Simulation summary

r²SCAN + Landauer transport gives Cl at the asymmetric 35.4° grain boundary (1 -4 1)/(-11 -4 5) (Σ27) in L12 Al3Sc (minimum-energy arrangement found, solute density 1.88 atoms nm⁻²) (remark: this method missed its lab check on pure metals' clean boundaries; the solute changed the boundary's structure; a lower structure may exist) a RA_doped − RA_clean of 0.3 fΩ m², a Sharvin-corrected specific resistance of 2.07 fΩ m², a 1 − T̄ for electrons incident from the (1 4̄ 1) grain (T̄ = mean transmission probability) of 54.7 %, a 1 − T̄ for electrons incident from the (1̄1 4̄ 5) grain (T̄ = mean transmission probability) of 53.7 % and a ballistic Landauer conductance per unit area of 0.2616 ×10¹⁵ S/m². LAK on r²SCAN geometries gives an O atom (bonded to 2 In and 2 Zn; 2.89 Å from the defect) at interstitial H (charge -1; as H on metal; nearest metals In at 1.8 Å, Ga at 2.3 Å, Ga at 2.7 Å, Zn at 2.8 Å and Zn at 3.0 Å) in amorphous In-Ga-Zn oxide (In:Ga:Zn = 4:2:3) (remark: such values missed their lab check; a learned potential made the glass; usually not the lowest form at this charge) a C_Q(¹⁷O) of 2.71 MHz. RPBE//rev-vdW-DF2 predicts that CH₂CCCHCHCH on the (211) surface of rhodium (remark: the same calculation in rev-vdW-DF2 missed its lab check) has a formation energy referenced to gas-phase CH₄ and H₂ of 7.62 eV. r²SCAN ΔSCF on r²SCAN+rVV10 geometries gives an Al atom (bonded to 3 C) of gaseous triisobutylaluminium (Al(iBu)3) (isolated molecule) (remark: its lab check passed, but lacked some of these elements) a ΔBE(Al 2p3/2) vs. gas-phase AlCl₃ (reference Al bonded to 3 Cl) of -3.96 eV, an initial-state contribution to the Al 2p3/2 core-level shift relative to Al bonded to 3 Cl in gas-phase AlCl₃ of -3.57 eV and a final-state contribution to the Al 2p3/2 core-level shift relative to Al bonded to 3 Cl in gas-phase AlCl₃ of -0.39 eV. r²SCAN+rVV10 with spin–orbit coupling predicts that Mo_W with adjacent adsorbed H in monolayer 2H-WSe₂ without substrate (remark: the same atoms are lower as another defect; such values missed their lab check) has an ε(+/0) − E_v of 0.35 eV, an E_c − ε(+/0) of 1.07 eV, an ε(+1/0) − E_vac of -4.74 eV, an ε(0/−) − E_v of 1.25 eV, an E_c − ε(0/−) of 0.16 eV and an ε(0/-1) − E_vac of -3.84 eV. harmonic transition-state theory on RPBE//rev-vdW-DF2 predicts that PF* dissociation to F* and P* on δ-Ni₂Si(100) with Ni termination (indexed with b < a < c) has a log10 of the forward rate constant in s⁻¹ at 200 °C of 5.1, a log10 of the forward rate constant in s⁻¹ at 300 °C of 6.4 and a log10 of the forward rate constant in s⁻¹ at 400 °C of 7.3. rev-vdW-DF2 predicts that the band of the scissor of NH2 bonded to Si (5 modes per cell) at the reacting site before the step Mo(CO)6 → Mo(CO)5* + CO on β-Si₃N₄(0001) functionalized with NH₂ at 6.0/nm² and NH at 6.0/nm² (slab model with a cell area of 1.5 nm²) (remark: not checked against measurements) has an infrared intensity I_⊥ (per cell, field perpendicular to the surface plane) of 140 km/mol. r²SCAN+rVV10 gives a 5-atom Ir cluster on bare MgO(100) (unreacted with the surface) (remark: this method missed its lab check; a larger cell may hold a lower, longer shape; the program warned about an electronic state; the flat form isn't level) an energy of the heaped or upright form less the flat-lying form of -1.66 eV. B2GP-PLYP-D3(BJ)//ωB97X-D3(BJ) gives the gas-phase ion-pair dissociation e⁻ + Si(O)H → SiH⁺ + O⁻ + e⁻ (remark: not checked against measurements) a minimum energy thermochemically required for the reaction at 0 K of 12.51 eV. a collision-limit estimate on r²SCAN-D4//PBE0-D3(BJ) predicts that the gas-phase reaction Sb(SiMe3)Cl2 → SbCl2 + SiMe3 (remark: not checked against measurements) has an upper bound on log10(k∞/s⁻¹) at 200 °C of -6.2, an upper bound on log10(k∞/s⁻¹) at 300 °C of -1.7 and an upper bound on log10(k∞/s⁻¹) at 400 °C of 1.3. optB88-vdW//r²SCAN+rVV10 gives PCl3 adsorbed on amorphous HfO₂ with 6.7×10¹⁴ OH/cm² (1.19 nm² periodic slab model) (remark: not checked against measurements; one patch of a glass that a learned potential made) a molecular E_ads, negative for exothermic adsorption of -0.87 eV. HSE06 at r²SCAN's lattice gives the O(N)-Ge(Ga) associate in GaN (charge 0, Cs symmetry, local vibrational mode: the only one, in a phonon gap) (remark: its lab check passed, but had no case like this) a harmonic wavenumber ν̃ of 355 cm-1. harmonic transition-state theory on RPBE//rev-vdW-DF2 gives the reaction CH3O* → CH3* + O* on Si/Ti-terminated Ti5Si3(0001) (remark: its magnetic state may differ from rev-vdW-DF2's; the program warned about an electronic state; an adsorbed atom has sunk below the surface) a log₁₀(k_−1/s⁻¹), reverse step, per site with θ = 1 for each reacting adsorbate, T = 300 °C of -13.7. PBEsol on r²SCAN geometries gives an extra Co atom in organosilicate glass (SiCOH) with one methyl group to each Si (charge +1, mean over cells) (remark: not checked against measurements; the glass is a bond-switching model; a saddle is unconfirmed) a migration energy barrier to a distance of 10 Å, referenced to the lowest site of 0.78 eV. r²SCAN-D4//ωB97X-D3(BJ) predicts that the insertion reaction MoCl₄ + SiH₂ → Mo(SiH₂Cl)Cl₃ in the gas phase (remark: the same calculation in ωB97M-V missed its lab check on transition metals' reaction enthalpies) has a 298 K reaction enthalpy of -252.9 kJ mol⁻¹. B2GP-PLYP-D3(BJ)//ωB97X-D3(BJ) gives dissociative electron ionisation of an isolated SnBrI₂ molecule giving neutral SnI₂, Br⁺ and 2 outgoing electrons (remark: not checked against measurements) a minimum energy thermochemically required for the reaction at 0 K of 13.23 eV. DFT-HSE06 gives the Fe(Si) defect in sinoite (Si₂N₂O) (charge -2, spin 2, about C1 symmetry, nucleus: N with 2 Si at 1.64 Å and 1 Fe at 1.98 Å, 1.98 Å from the atom with the most spin, mean of 2 alike) an atomic p spin population ρ_p (PAW sphere) of 0.024 electrons. transition-state theory on rev-vdW-DF2//r²SCAN+rVV10 predicts that the reaction OctPO3H2 → C8H18O3P* + H* (by C-H scission; OctPO3H2 = octylphosphonic acid) on bare Cu(111) surface (surface cell area 1.48 nm², p = 10 Pa) (remark: this method missed its lab check on sticking probabilities; crowded by its periodic images; with estimated vibrations) has a log10(k/s⁻¹) from the adsorbed state at 250 °C of -1.2. r²SCAN with spin–orbit coupling + Boltzmann transport with a constant mean free path gives Ta₂Co in I4/mcm, #140 (DFT-r2SCAN optimised crystal structure) (remark: not checked against measurements) a three-axis average of the transverse orbital MR at a field-mean free path product of 100 T nm of 1.6 %, a three-axis average of the transverse orbital MR at a field-mean free path product of 1000 T nm of 47 %, a longitudinal orbital MR ratio [ρ(B) − ρ(0)]/ρ(0) at Bℓ = 100 T nm, three-axis mean of 0.82 % and a longitudinal orbital MR ratio [ρ(B) − ρ(0)]/ρ(0) at Bℓ = 1000 T nm, three-axis mean of 21 %. DFT-r2SCAN predicts that an O atom (bonded to 4 In; 3.52 Å from the defect) at an O vacancy holding one H (charge +1; as H on metal; the missing O was bonded to 2 In and 2 Zn; nearest metals Zn at 1.9 Å, In at 2.1 Å, In at 2.5 Å, Zn at 3.0 Å and Ga at 3.4 Å) in amorphous In-Ga-Zn-O (In:Ga:Zn = 1:1:2) (remark: not checked against measurements; a learned potential made the glass; without the cell's charged background, about 0.2 eV higher per unit of positive charge; with the core hole its sign may differ) has an initial-state oxygen 1s core-electron binding energy minus its mean value in the film without defects of 0.20 eV and an initial-state oxygen 1s core-electron binding energy minus that of the same atom without the defect of 0.07 eV. PBE0-D3(BJ) gives the gas-phase reaction Ge(NEt2)2 → GeH(NEt2) + EtN=CHMe (remark: not checked against measurements) a one-step activation enthalpy at 298 K of 127.8 kJ mol⁻¹ and an entropy change from reactants to transition state at 298 K and 1 bar, one step of 1 J/(mol K). ωB97M(2)//PBE0-D3(BJ) predicts that the gas-phase reaction BiH2(NEt2) → BiH3 + EtN=CHMe (remark: not checked against measurements) has a one-step activation enthalpy at 298 K of 250.1 kJ mol⁻¹. r²SCAN+rVV10 predicts that butanal adsorbed on amorphous SiO2 with 4.1 OH per nm² (coverage 0.69 per nm², reacted: its O on 1 Si, 1 of its C on 1 O, inserted into a surface bond, and in the surface 1 Si-O bond opened) (remark: this method missed its lab check; one small patch, and a learned potential made the glass; the surface is metastable, as it has a lower form; other products may be lower) has a reactive adsorption energy from the gas (negative if exothermic) of -1.57 eV. r²SCAN+rVV10 predicts that a top Fe atom (originally bonded to 5 Cl) carrying 1 CO on FeCl2(10-14) (1.50 nm² cell) (remark: another spin state is close in energy) has a Bader partial charge on the iron atom of 1.34 e, a combined Bader charge of the ligands of -0.06 e, an outward atomic displacement of Fe of 0.33 Å, a shortest Fe–surface bond length of 2.34 Å and a number of unbroken bonds between the Fe atom and the surface of 5.